Q: What does LAK on r2SCAN geometries give for a Ga atom (bonded to 4 O; 3.86 Å from the defect) at an O vacancy holding one H (charge +1; as H on metal; the missing O was bonded to 2 In, 1 Ga and 1 Zn; nearest metals Ga at 1.7 Å, Zn at 2.0 Å, In at 2.6 Å, In at 2.9 Å and Ga at 3.2 Å) in low-density amorphous InGaZnO4 (5.53 g/cm³) (remark: such values missed their lab check; a learned potential made the glass)?
A: The ⁷¹Ga quadrupole coupling constant (C_Q) is -7.4 MHz.